Computed values

According to HSE06, a neutral Cu interstitial in ScInN2 (P1) (24-atom cell) has a calculated maximum bandgap in the neighbourhood of the Fermi energy of 2.349 eV and a calculated highest occupied to lowest unoccupied eigenvalue gap of 0.000 eV.
According to r2SCAN, a (001) slab of Mn4NbP2 (P4_2/mnm, tetragonal) (t_film = 9.0 Å) has a vacuum work function of 4.47 eV.
At the mBEEF level, a neutral Te interstitial in Pb4Se3Te (I4/mmm) (32-atom cell, from the pure elements) (remark: doubtful: it includes the strain energy of another functional's geometry) shows a defect formation energy of 2.03 eV.
According to HSE06, the (11-20) surface of CuSnSb (P3m1) (6.1 Å film) has a vacuum work function of 4.51 eV.
At the HSE06 level, Ag2Cd2Pt (Cm, monoclinic) shows a density of states N(E) averaged over approximately E_F ± 0.4 eV of 0.273 states/eV per atom and a mixing enthalpy with respect to I4/m PtAg4 and I4/m PtCd4 of -70.87 meV/atom.
According to r2SCAN, a (101) slab of CrMo4Nb (P4/mmm, tetragonal) (t_film = 11.8 Å) has a specific surface energy of 3.21 J/m2.
At the SevenNet-l3i5 (machine-learned potential) level, gallium substituting for aluminum (Ga_Al) (next to 12 Ti) in Al3Ti8 (C2/m, monoclinic) (1 of 9 replaced) shows a substitution energy of -0.25 eV.
According to r2SCAN, the (100) surface of IrPdGe2 (Pmn21) (7.3 Å film) has a calculated band-gap energy of 0.00 eV.
According to DD-r2SCANH, TaCl3Br (Immm, orthorhombic) has a calculated maximum bandgap in the neighbourhood of the Fermi energy of 3.057 eV and a calculated highest occupied to lowest unoccupied eigenvalue gap of 3.057 eV.
According to PET-OMat-S (machine-learned potential), the neutral aluminum vacancy (V_Al) (next to 6 Al and 6 Ti) in Al2TaTi3N2 (P3m1, trigonal) (32-site supercell, all Δμ = 0 relative to the elemental phases) has a defect formation energy of 2.79 eV.
At the TASK level, In2CuNi2 (P3m1, trigonal) shows a calculated band-gap energy of 0.00 eV.
At the MS1 level, a (010) slab of Pd2Sr3As3 (Cmcm, orthorhombic) (t_film = 11.2 Å) (remark: doubtful: it includes the strain energy of another functional's geometry) shows a specific surface energy of 0.57 J/m2.
At the HSE06 level, the neutral sulfur vacancy (V_S) (site 2 of 3) in CdPb5S6 (P-3m1, trigonal) (cell size N_atoms = 36) shows a calculated maximum bandgap in the neighbourhood of the Fermi energy of 0.791 eV and a calculated highest occupied to lowest unoccupied eigenvalue gap of 0.791 eV.
At the optB88-vdW level, FeCo8Ni3 (P-31m) shows a net magnetic moment μ of 1.44 μB/atom.
According to PBEsol, Ag3CaSr2 (P-3m1, trigonal) has a wavenumber of the lowest-lying optical phonon at the Brillouin zone centre (negative if imaginary) of 36.23 cm^-1.
According to HSE06, Ga3InMgBa (P3m1, trigonal) has a calculated band-gap energy of 0.00 eV.
According to HSE06, a (010) slab of TaLaN2O (P2_1/m, monoclinic) (t_film = 5.8 Å) has an average nearest-neighbour interatomic distance of 1.990 Å, a vertical distance between the film's topmost and bottommost nuclei of 4.185 Å and a shortest interatomic distance of 1.816 Å.
At the r2SCAN level, Rh2FeTi3 (P4/mmm, tetragonal) shows a formation energy of -0.61 eV per atom.
According to PBEsol+D3(BJ), sodium substituting for calcium (Na_Ca) (11-fold site) in Ca3SiO (Imma, orthorhombic) (1 of 18 replaced) (remark: doubtful: it includes the strain energy of another functional's geometry) has a substitution energy of 1.31 eV.
At the r2SCAN level, Ti3FeIr2 (P4/mmm) shows a volume per atom of 14.2 Å3/atom.
At the r2SCAN+rVV10 level, a (110) slab of L10 RhV (t_film = 9.5 Å) shows a vacuum work function of 4.64 eV.
According to r2SCAN+rVV10, beryllium substituting for gallium (Be_Ga) (site 1 of 5) in ordered In0.375Ga0.625P0.25As0.75 (P1, triclinic) (1 of 10 replaced) has a substitution energy of 0.77 eV.
At the HSE06 level, a (100) slab of Sn2Ag3Au4 (C2/m, monoclinic) (t_film = 17.5 Å) (remark: doubtful: it includes the strain energy of another functional's geometry) shows a specific surface energy of 0.68 J/m2.
At the HSE06 level, the (100) surface of Ge2Si2C (Imm2) (5.4 Å film) shows a calculated band-gap energy of 0.00 eV.